With r2SCAN, we obtain for AgSn5Sb4 (space group I4/mmm) a mean density of states in a window of roughly ±0.2 eV centred on E$_{F}$ of 0.503 states/eV per atom.
Calculations on Li incorporated on the Mo sublattice in alpha-MoO$_{3}$ (space group #62) (25% Li) with SCAN+rVV10 yield a total spin moment per cell of 3 μB and a largest on-site spin moment of 0.868 μB.